DFT results

Calculations on free carriers (electrons) in paracostibite cobalt antimony sulfide with r2SCAN + SOC (remark: The undoped crystal's own electrons and holes change the coefficient by 10 μV/K or more up to 10¹⁹ per cm³ at 600 K and up to 10²⁰ at 900 K, and the second set's often at heavier doping and lower temperature too. Those values hang on the gap, and on giving electrons and holes the same relaxation time. r2SCAN usually makes a gap too narrow) yield a thermoelectric power (TEP) at 900 K with doping of 1e+18 per cubic centimetre of -76 μV K⁻¹.

With r²SCAN, we obtain for O$_{8}$OsRbV$_{2}$ (No. 2) an energy offset ΔE to the next same-spin valence band of 0.02 eV.